DFT results

When the Sc3Ti–amorphous Al2O3 interface is calculated with r2SCAN (remark: a learned potential made the glass), the work function of the parted electrode is 3.056 eV and the unrelaxed work of separation is 4.554 J/m².

We ran r²SCAN+rVV10 with HSE06 band edges on the tetragonal Sr3SiO5 (100)/trigonal La2O3 (0001) heterojunction and found that its valence offset (film less substrate) is 0.71 eV and its conduction offset (film less substrate) is 1.05 eV.

When NiGe(001)/Ge(001) interface with Si substituted for Ge (2D concentration of 1.03×10¹⁴ atoms per cm²) is calculated with HSE06 (remark: the Fermi level reaches a band edge; an idealized interface; the same calculation in r2SCAN failed its lab check), the electron barrier is 0.72 eV and the hole barrier is 0.02 eV.

We ran r2SCAN on amorphous SiO2/largely crystalline HfO2 with an oxide layer of 75% Mo and 25% In (remark: a learned potential made the glass) and found that its threshold shift is -0.289 V, its added thickness is 4.026 Å and its energy per cation from its crystalline oxide is -0.052 eV.